According to one-shot HSE06 on r2SCAN+rVV10 orbitals and geometries, a Pca2_1 ZrO2 (101) slab in vacuum (8 cation layers) (polar axis c, with 1 × (O replaced by NH) on each face per 37 Å² cell) (remark: this method missed its lab check; it may have no barrier to the lower form; sensitive to the arrangement of H; only metastable; the k-mesh can miss a band edge) has an E_vac − E_VBM(bulk) at the positive polar surface of 6.18 eV and an ionization energy from the bulk VBM at the negative polar surface of 8.45 eV.
According to r2SCAN+rVV10, an unsupported orthorhombic TiO2(100) film (α-PbO2 type, Pbcn, 2 cation layers) (indexed on a 4.5 × 5.5 × 4.9 Å cell, bare) (remark: not checked against measurements; the film left that phase as it relaxed, and what it became depends on the search; the k-mesh can miss a band edge) has a mean IE of the two faces of 8.23 eV, a χ (mean of both faces) of 4.67 eV and a calculated band gap (counting any surface states) of 3.6 eV.
At the HSE06 on r2SCAN+rVV10 geometries level, a free-standing (100) slab of tetragonal (P42/nmc) HfO2 with 8 cation layers (indexed on a 3.6 × 3.6 × 5.2 Å cell, with 3 × (O replaced by NH) on each face per 37 Å² cell) (remark: not checked against measurements; it may have no barrier to the lower form; sensitive to the arrangement of H; only metastable; the k-mesh can miss a band edge) shows a mean IE of the two faces of 5.20 eV, a χ (mean of both faces) of 0.88 eV and a calculated band gap (counting any surface states) of 4.3 eV.
At the r2SCAN+rVV10 level, a Pca2_1 Hf0.5Zr0.5O2 (111) slab in vacuum (5 cation layers) (polar axis c, Hf and Zr in alternate planes, with 1 × (O replaced by N on the positive face and O replaced by F on the negative face) per 45 Å² cell) (remark: not checked against measurements; the k-mesh can miss a band edge) shows an ionisation energy EI on the P+ side of 6.71 eV, an ionization energy of the negative polar surface of 6.97 eV, an electron affinity (EA) on the face with positive polarisation charge of 2.49 eV, an EA of the negatively polarized surface of 2.75 eV and a calculated band gap (counting any surface states) of 4.2 eV.
According to r2SCAN+rVV10, a free-standing (110) film of 10 cation layers cut from zinc blende (F-43m) AlN (indexed on a 4.4 × 4.4 × 4.4 Å cell, 2×2 cell, with 5 H2O taken up on each face per 54 Å² cell) (remark: the same calculation in HSE06 missed its lab check; sensitive to the arrangement of H; the k-mesh can miss a band edge) has an average bulk-referenced IP of the two surfaces of 6.63 eV.
According to one-shot HSE06 on r2SCAN+rVV10 orbitals and geometries, a free-standing (0001) film of 3 cation layers cut from wurtzite (P63mc) ZnO (2×2 cell, with 2 × (F⁻ added on the positive face and H⁺ added on the negative face) per 36 Å² cell) (remark: not checked against measurements; sensitive to the arrangement of H; the k-mesh can miss a band edge) has an ionisation energy EI on the P+ side of 7.85 eV, an ionization energy of the negative polar surface of 6.08 eV, an electron affinity (EA) on the face with positive polarisation charge of 4.72 eV, an EA of the negatively polarized surface of 2.96 eV and a calculated band gap (counting any surface states) of 3.1 eV.
At the one-shot HSE06 on r2SCAN+rVV10 orbitals and geometries level, an unsupported w-GaN(0001) film (P6_3mc, 3 cation layers) (2×2 cell, with 3 × (OH⁻ added on the positive face and H⁺ added on the negative face) per 35 Å² cell) (remark: not checked against measurements; sensitive to the arrangement of H; the k-mesh can miss a band edge) shows an ionisation energy EI on the P+ side of 7.47 eV, an ionization energy of the negative polar surface of 5.05 eV, an electron affinity (EA) on the face with positive polarisation charge of 4.14 eV, an EA of the negatively polarized surface of 1.71 eV and a calculated band gap (counting any surface states) of 3.3 eV.
At the one-shot HSE06 on r2SCAN+rVV10 orbitals and geometries level, a free-standing (110) film of 4 cation layers cut from rutile (P42/mnm) SnO2 (in-plane lattice relaxed, with areas as cut, bare) (remark: this method missed its lab check; the k-mesh can miss a band edge) shows an average bulk-referenced IP of the two surfaces of 9.27 eV.
At the HSE06 on r2SCAN+rVV10 geometries level, an unsupported MgO(100) film (NaCl structure, Fm-3m, 4 cation layers) (bare) (remark: this method missed its lab check; the k-mesh can miss a band edge) shows an average bulk-referenced IP of the two surfaces of 6.06 eV.
At the one-shot HSE06 on r2SCAN+rVV10 orbitals and geometries level, a free-standing (101) slab of tetragonal (P42/nmc) HfO2 with 6 cation layers (indexed on a 3.6 × 3.6 × 5.2 Å cell, bare, doped with 1 La for Hf and 1 interstitial H per 45 Å² cell, dopants in the outermost cation layer) (remark: not checked against measurements; the doped film is only metastable; the k-mesh can miss a band edge) shows an ionisation potential of the dopant-side surface of 6.61 eV, an ionization potential on the side away from the dopants of 7.91 eV, an EEA at the dopant-side face of 0.85 eV, an EEA at the face opposite the dopant side of 2.14 eV and a calculated band gap (counting any surface states) of 5.8 eV.
According to r2SCAN+rVV10, a substrate-free (001) film of beta-Ga2O3 (C2/m) made up of 6 cationic layers (indexed on a 12.2 × 3.0 × 5.8 Å cell, 2×1 cell, with 1 × (3 O replaced by 2 N) on each face per 37 Å² cell) (remark: not checked against measurements; the k-mesh can miss a band edge) has a mean IE of the two faces of 7.15 eV, a χ (mean of both faces) of 5.19 eV and a calculated band gap (counting any surface states) of 2.0 eV.